Calculated properties

r²SCAN shifted to the HSE06 gap run on CsO₆TaW in Imma finished: n∞ = 2.13, electronic contribution to the dielectric constant = 4.54, index of refraction n for 589 nm light = 2.21, birefringence Δn at long wavelengths = 0.015, Δn at 589 nm = 0.013, V-number = 19
r2SCAN run on TbMgSn in I4/mmm finished: C_abs/V of a small sphere in water (400–700 nm) = 14 μm²/μm³, C_abs/V of a small sphere in water (700–1350 nm) = 7.2 μm²/μm³